The model's 9 O atoms bonded to two Zr and one Si in the amorphous ZrO2 in a stack of Si(001)/SiO2/ZrO2 stack was studied in PBEsol on HSE06 geometries (remark: atoms' shifts narrowly missed their lab check; one small model of the interface; includes this model's interface dipole), where its site-averaged O 1s core-level binding-energy shift (initial-state approximation, referenced to the mean inside the amorphous SiO2 layer on the upper face of the channel) equals 0.10 eV, its minimum initial-state O 1s BE shift vs. the mean BE inside a-SiO2 on the channel's top face equals -0.29 eV and its maximum initial-state O 1s core-level shift relative to the mean line inside the amorphous SiO2 on the upper face of the channel equals 0.33 eV.
Within r2SCAN with HSE06 band edges, Br(C) in 3C-SiC (remark: an unsure finite-size correction; such peaks were too low in GaN) is found to have a luminescence band maximum for radiative capture of a hole by the defect with charge +2 of 1.29 eV.
Within ωB97M(2)//ωB97M-V, the gas-phase reaction SiI(CH3)3 → Si(CH2)(CH3)2 + HI (remark: the same calculation in ωB97M-V missed its lab check on main-group barriers; the saddle lies below the separated products) is found to have an activation enthalpy of an individual reaction step at 298 K of 295.7 kJ/mol.
The reaction O-H* + MoO2Cl2 → O-MoO2Cl* + HCl at a full inhibitor layer of 1,2,4-triazole (bound by triazole + OH* → C2H2N3* + H2O; 3.4 per nm²), less one molecule per cell, on amorphous SiO2 with 4.1 OH/nm² (1.45 nm² surface unit cell, gas-phase pressure of 10 Pa) was studied in transition-state theory on rev-vdW-DF2//r2SCAN+rVV10 (remark: not checked against measurements; one patch of a glass that a learned potential made; the slab has a lower form; with estimated vibrations), where its Arrhenius activation energy referenced to the adsorbed state at 400 °C equals 0.90 eV, its log k (base 10, k in s⁻¹) for the surface reaction from the adsorbed state at 400 °C equals 6.5 and its log10 of the reactive sticking probability at 400 °C equals -4.3.
The reaction Si-CH3 + HCl → Si-Cl + CH4 of one molecule with one Si-CH3 bond in organosilicate glass (SiCOH) with CH3/Si = 2/3 (Si27C18O45H54 model) (a single typical 1.85 Å bond between the attacked Si (bound to 3 O, 1 C) and the leaving C (bound to 3 H, 1 Si, angles to the bond 108°, 112°, 113°)) was studied in PBE0-D3(BJ) on r2SCAN+rVV10 geometries (remark: not checked against measurements; the glass is a bond-switching model), where its pre-reaction complex (PRC) formation energy from the free gas molecule and the empty glass host equals -0.38 eV.
Within BEEF-vdW on rev-vdW-DF2 geometries, an ordered monolayer of the alkyne C14H26 (Si-H* + R-C≡CH → Si-CH=CHR*, R = dodecyl) on Si(111) with every atop Si site capped by one H atom (2-molecule cell, 3.91 molecules/nm²) (remark: not checked against measurements) is found to have an average reaction energy per adsorbate (uncoated surface and gas as reference, negative = favourable) of -2.68 eV.
Within transition-state theory with Eckart tunneling on r2SCAN-D4//ωB97X-D3(BJ), the gas-phase abstraction Ir(MeCp)(chd) + O → Ir(cyclo[C(CH2)CHCHCHCH])(chd) + OH (chd: 1,3-cyclohexadiene) (remark: not checked against measurements; a lower saddle may exist) is found to have a common logarithm of the high-pressure limiting rate coefficient in cm³ molecule⁻¹ s⁻¹ at 100 °C of -9.2, a common logarithm of the high-pressure limiting rate coefficient in cm³ molecule⁻¹ s⁻¹ at 200 °C of -9.2, a common logarithm of the high-pressure limiting rate coefficient in cm³ molecule⁻¹ s⁻¹ at 300 °C of -9.2 and a common logarithm of the high-pressure limiting rate coefficient in cm³ molecule⁻¹ s⁻¹ at 400 °C of -9.3.
Within PBE0-D3(BJ), gaseous SiH3(SiMe3) is found to have a Si-H bond length (central atom to ligand) of 1.491 angstrom, a Si-Si distance (centre to ligand) of 2.347 Å and an intrinsic atomic orbital charge on the central Si of 0.24 e.
TiGeSb in P4/nmm (r2SCAN structure) was studied in DFT (r2SCAN), where its ρλ along the a axis at constant λ equals 12.7 ×10⁻¹⁶ Ω m², its product of bulk resistivity and electron mean free path for current along c, with constant mean free path equals 48.4 ×10⁻¹⁶ Ω m² and its ρλ product (constant mean free path, from the direction-averaged conductivity) equals 16.8 ×10⁻¹⁶ Ω m².
Within r2SCAN+rVV10, a shorted capacitor of polar (Pca21) Hf0.5Zr0.5O2 (001) between Mo(110) electrodes (8 cation planes thick, ordered alloy, bcc Mo strained to fit the film, abrupt single-domain model, polarization counted from cubic fluorite, with 1/2 O removed and 1/2 N added for each outermost cation at its top interface, polarized toward the top interface) (remark: not checked against measurements) is found to have an Ez in the film (+z along the out-of-plane polarization) of -1.6 MV/cm.
an excess Cd atom in non-crystalline Al2O3 (total charge +1, EF halfway between the band edges, sample mean over cells with the metal at each cell's lowest-energy site) was studied in PBEsol on r2SCAN geometries (remark: not checked against measurements; a learned potential made the glass), where its heat of solution relative to bulk Cd equals 1.76 eV and its solution energy relative to a free Cd atom equals 0.57 eV.
A Cl atom (bonded to Si, and to Zr of the surface) of intact adsorbed SiMe3Cl on bare monoclinic ZrO2(-111) (coverage 0.75 per nm²) was studied in r2SCAN on r2SCAN+rVV10 geometries (remark: at best metastable, as a reacted form is lower), where its ground-state Bader charge of Cl equals -0.78 e, its Cl Bader charge (core-hole state, incl. hole charge) equals -0.03 e and its adsorbate Bader electron gain in the core-hole state (overstates charge transfer) equals 0.11.
Within HSE06 on r2SCAN geometries, a Ga atom (neighbours O at 1.81, 1.86, 1.88 and 1.90 Å; H at 2.10 Å; nearest metal Zn at 2.97 Å; 2.1 Å from the defect) at interstitial H (charge 0; as H on metal; nearest metals Zn at 1.7 Å, Ga at 2.1 Å, Zn at 2.8 Å, Ga at 3.2 Å and In at 3.4 Å) in amorphous InGaZnO4 (cooled at 3 K/ps) (remark: a learned potential made the glass; this form is never the stable one in HSE06) is found to have an integrated s spin density within the atom's PAW sphere of -0.006 electrons, a p spin population ρp inside the atom's PAW sphere of -0.007 electrons and a d contribution to the atomic spin moment inside the PAW sphere of 0.006 electrons.
Within r2SCAN-D4/SMD//B3LYP-D4, the aqueous cleavage of the Si-Si bond of SiH2-SiH2 in the ring SiH2(SiH2)5 (a cluster model of amorphous silicon) by water (3 additional explicit water molecules, pure water, direct pathway without an adduct, not the lowest path found) (remark: this method missed its lab check; rough, as a constrained structure stands in for a saddle) is found to have a Δ‡G at 25 °C (greatest increase from the reactants or any preceding local minimum) of 130.0 kJ/mol.
A full inhibitor layer of pyridine (bound by pyridine → pyridine*) on amorphous Ta2O5 with 4.7 OH/nm² (grafting density 1.6 molecules/nm², 1.27 nm² simulation cell) was studied in rev-vdW-DF2//r2SCAN+rVV10 (remark: r2SCAN+rVV10 missed its lab check on layers' densities and losses; one more molecule would fit; one patch of a glass that a learned potential made; the slab has a lower form), where its average reaction energy per molecule equals -1.28 eV and its reaction energy for re-adsorption of the most weakly bound molecule equals -1.16 eV.
Within DD-r2SCAN, Hg(Al) in wurtzite AlN in #186 (ground-state configuration in each charge state) (remark: not checked against measurements) is found to have a relaxation volume in charge state -1 with the Fermi level at the valence band maximum of 11.6 Å3, a relaxation volume (charge state -1, electron reservoir at the CBM) of 4.6 Å3, a strain derivative of the defect formation energy, dE_f/dε, for biaxial tension in the (001) plane, q = -1, EF at the VBM of -316 meV/% and a strain coefficient of the formation energy for uniaxial stress along [100], tension positive, charge state q = -1, EF = VBM of -113 meV/%.
Within B3LYP-D4/C-PCM, the intermediate in the aqueous cleavage of the Ge-O bond of Ge(GeH3)3-OGeH3 (a cluster model of germanium's native oxide) by OH⁻ (3 further explicit waters, etchant at 1 mol/L, associative path; at this point: adduct) is found to have a d(Ge–O) for the bond to the leaving group of 2.030 angstrom.
dissociation of adsorbed SiCH3 into adsorbed CH3 and an adsorbed Si atom on Si-terminated NiSi2(111) was studied in harmonic transition-state theory on rev-vdW-DF2 (remark: this method missed its lab check on barriers), where its log10 of the rate constant of the forward reaction in s⁻¹ at 200 °C equals 2.5, its log10 of the rate constant of the forward reaction in s⁻¹ at 300 °C equals 4.3, its log10 of the rate constant of the forward reaction in s⁻¹ at 400 °C equals 5.5 and its log10 kb (s⁻¹ per site, unit coverages) at 300 °C equals 0.4.
cyclo[C(CC)CCC(CH2)CHCH]* + O* → cyclo[C(CC)CCC(CH)CHCH]* + OH* on Ru(10-15) was studied in r2SCAN+rVV10//rev-vdW-DF2 (remark: the same calculation in rev-vdW-DF2 missed its lab check), where its reaction barrier referenced to the separately adsorbed reactants equals 2.10 eV.
AlN:P (wurtzite, 4.17% of anion sites substituted) (Al48P2N46 periodic cell, no epitaxial constraint, relaxed lattice, free of domain walls) was studied in r2SCAN+rVV10, where its frozen-ion piezoelectric constant e33 equals -0.44 C/m², its e33^int equals 1.95 C/m² and its clamped-ion elastic stiffness constant c33 equals 458 GPa.
atomic Cl on Cl-precovered Rh(111) (7.0 Cl/nm²) (slab cell with a surface area of 1.01 nm²) was studied in rev-vdW-DF2, where its nearest-neighbour Cl_ads–Rh_surf distance equals 2.38 angstrom.
AsH3 adsorbed on bare Cu(111) (coverage 1.14 per nm², intact) was studied in RPBE (remark: the same calculation in r2SCAN+rVV10 missed its lab check), where its adsorption energy, defined as E(adsorbate/surface) − E(surface) − E(free adsorbate) equals -0.12 eV.
Within r2SCAN ΔSCF on r2SCAN+rVV10 geometries, a C atom (bonded to 3 H and C; one of 2 alike) of intact adsorbed tricarbonyl(2,3-dimethylbutadiene)ruthenium on clean TiN(100) surface (θ = 0.86 nm⁻²) (remark: not checked against measurements) is found to have an initial-state part of the C 1s shift (relative to C bonded to 3 H and C in gaseous Ru(dmbd)(CO)3, after adding the adsorbate-free surface's work function) of -0.76 eV.
an antiparallel bilayer of ZrSe2 on GaSe in AbbA CbA stacking (sites lettered from the bottom, anions in capitals, strained to a common lattice) was studied in rev-vdW-DF2 (remark: not checked against measurements), where its potential step (top vacuum minus bottom vacuum) equals -95.9 mV, its rigid-layer shear mode frequency equals 16.7 1/cm and its rigid-layer breathing mode frequency equals 29.1 1/cm.